First-principles data

K<sub>2</sub>HSBr (P2<sub>1</sub>/m, No. 11), neutral Ne<sub>i</sub> center, 40 atoms per supercell, pure elements as reference
functional: PBEsol
formation energy: 0.45 eV

Ga4Al3As7 (P1), neutral As-on-Ga antisite (site 2 of 2), 42-atom cell, from the pure elements
functional: PET-OMat-S (machine-learned potential)
formation energy: 1.81 eV

YPt<sub>4</sub>GaAl<sub>2</sub> (R-3m, No. 166), neutral v<sub>Y</sub> center, 32 atoms per supercell, pure elements as reference
functional: r2SCAN+D3(BJ)-ATM
remark: doubtful: it includes the strain energy of another functional's geometry
formation energy: 5.90 eV

HfTa<sub>5</sub>W<sub>6</sub> (C2/m, No. 12), neutral Ta<sub>W</sub> center (14-fold site), 24 atoms per supercell, pure elements as reference
functional: MS-PBEl
remark: doubtful: it includes the strain energy of another functional's geometry
formation energy: 0.18 eV

GaAlAsSb (P3m1, No. 156), neutral v<sub>Ga</sub> center, 36 atoms per supercell, pure elements as reference
functional: PET-OMat-S (machine-learned potential)
formation energy: 2.67 eV

BaTiNiP<sub>2</sub> (I-4m2, No. 119), neutral Ni<sub>P</sub> center, 25 atoms per supercell, pure elements as reference
functional: LDA
remark: doubtful: it includes the strain energy of another functional's geometry
formation energy: 3.45 eV

Mg<sub>2</sub>VI<sub>6</sub> (P-31m, No. 162), neutral I<sub>Mg</sub> center, 27 atoms per supercell, pure elements as reference
functional: r2SCAN+D3(BJ)
remark: doubtful
formation energy: 5.29 eV

Sc<sub>3</sub>CoAl<sub>3</sub>Sn<sub>2</sub> (P31m, No. 157), neutral C<sub>i</sub> center, 27 atoms per supercell, pure elements as reference
functional: HSE06
remark: doubtful: it includes the strain energy of another functional's geometry
formation energy: 0.84 eV

La<sub>3</sub>Al<sub>2</sub>I<sub>2</sub> (P-1, No. 2), neutral Al<sub>I</sub> center (next to 5 La), 28 atoms per supercell, pure elements as reference
functional: HSE06
remark: doubtful: it includes the strain energy of another functional's geometry
formation energy: 3.84 eV

AuAg<sub>8</sub>In<sub>3</sub> (P3m1, No. 156), neutral In<sub>Au</sub> center, 48 atoms per supercell, pure elements as reference
functional: PBEsol
formation energy: -0.41 eV

ZrVAt<sub>6</sub> (P-31m, No. 162), neutral Zr<sub>i</sub> center, 24 atoms per supercell, pure elements as reference
functional: PBEsol
remark: doubtful: it includes the strain energy of another functional's geometry
formation energy: 0.89 eV

Na2CaZn2O4 (C2/m), neutral Li interstitial, 27-atom cell, from the pure elements
functional: MACE-MPA-0 (machine-learned potential)
formation energy: -0.47 eV

sodium peroxide (Cmce, No. 64), neutral F<sub>i</sub> center, O-rich limit, 32-atom supercell
functional: PBEsol
formation energy: -2.62 eV

InGa<sub>2</sub>AlSb<sub>4</sub> (P-42m, No. 111), neutral Al<sub>i</sub> center, 32 atoms per supercell, pure elements as reference
functional: PBEsol
formation energy: 1.88 eV

Ga<sub>4</sub>PAs<sub>3</sub> (P-4m2, No. 115), neutral v<sub>P</sub> center, 32 atoms per supercell, pure elements as reference
functional: PET-OMat-S (machine-learned potential)
formation energy: 2.93 eV

CoNi<sub>2</sub>AgAl<sub>4</sub> (P4/mmm, No. 123), neutral v<sub>Co</sub> center, 32 atoms per supercell, pure elements as reference
functional: PBEsol
formation energy: 0.67 eV